Compound, Case, Functional, Remark, Result
AlSb (F-43m) at a substitutional Mg doping level of 5.4×10²⁰ cm⁻³ (Al-site dopant fraction x = 3.12%), "periodic array of neutral dopants, at the undoped r2SCAN+rVV10 lattice, no spin-orbit coupling", HSE06 on r²SCAN geometries, not checked against measurements, energy of the conduction valley at L relative to the band edge (undoped host) 0.191 eV; change on doping in the energy of the conduction valley at L relative to the band edge 0.019 eV; energy of the conduction valley at Γ relative to the band edge (undoped host) 0.527 eV; change on doping in the energy of the conduction valley at Γ relative to the band edge 0.052 eV
F-43m ZnTe with [Na_Zn] = 1.1×10²¹ cm⁻³ (6.25% of Zn sites), "periodic array of neutral dopants, at the undoped r2SCAN+rVV10 lattice, no spin-orbit coupling", r²SCAN, not checked against measurements, energy of the conduction valley at L relative to the band edge (undoped host) 0.355 eV; change on doping in the energy of the conduction valley at L relative to the band edge -0.018 eV
"V-substituted SiGe (F-43m, Ge-site dopant fraction 6.25%, dopant concentration 1.5×10²¹ cm⁻³)", "ordered alloy, periodic array of neutral dopants, at the undoped r2SCAN lattice, no spin-orbit coupling", r²SCAN, not checked against measurements, energy of the conduction valley at L relative to the band edge (undoped host) 0.421 eV
F-43m AlSb with [Cd_Al] = 1.1×10²¹ cm⁻³ (6.25% of Al sites), "periodic array of neutral dopants, at the undoped r2SCAN+rVV10 lattice, no spin-orbit coupling", r²SCAN, not checked against measurements, energy of the conduction valley at L relative to the band edge (undoped host) 0.229 eV; change on doping in the energy of the conduction valley at L relative to the band edge 0.023 eV; energy of the conduction valley at Γ relative to the band edge (undoped host) 0.626 eV; change on doping in the energy of the conduction valley at Γ relative to the band edge 0.006 eV
F-43m SiGe with [Mg_Si] = 1.5×10²¹ cm⁻³ (6.25% of Si sites), "ordered alloy, periodic array of neutral dopants, at the undoped r2SCAN lattice, no spin-orbit coupling", TASK on r²SCAN geometries, not checked against measurements, energy of the conduction valley at L relative to the band edge (undoped host) 0.541 eV